Computed values

Li3CoMn2O6 (space group C2), (10-1) surface, on: cation | r2SCAN+U | ΔE_ads(CO) at a metal/metalloid cation site -0.44 eV | ΔE_ads(H2O) at a metal/metalloid cation site -0.55 eV | relative energy of adsorption ΔE_ad(CO) − ΔE_ad(H2O) at a surface metal or metalloid ion 0.10 eV
Ca3Ti2O7 (space group Cmc21), (100) surface | DFT-r2SCAN | ΔE_ads(CO) at a metal/metalloid cation site -0.30 eV